Crystal & Space group & System & Theory & Result \\
\hline
ZrCoGa5 & P4/mmm & on the lattice of LuCoGa5 & HSE06 & calculated energy gap 0.00 eV \\
U$_2$CoPtGe & Pmc2$_1$, orthorhombic & - & PET-OMat-S (machine-learned potential) & formation energy -0.43 eV atom⁻¹ \\
Sc$_8$BiSbTe$_6$ & Fmm2, orthorhombic & ε_[010] = -2%, uniaxial & r²SCAN & d$_{max}$ from Bi to its first coordination shell 2.975 Å; average strain perpendicular to the loading direction 0.805 % \\
WCr$_2$PtC & P4/mmm, tetragonal & +1% isotropic strain within the (001) plane & HSE06 & electronic DOS in a window of about ±0.4 eV centered on the Fermi energy 0.392 states/eV per atom; near-E$_F$ spin polarization 9.36 %; largest atomic spin magnetic moment 2.485 Bohr magnetons; E$_{strain}$ 3.760 meV/atom; mean in-plane stress σ$_∥$ (positive = tensile) 4.447 GPa \\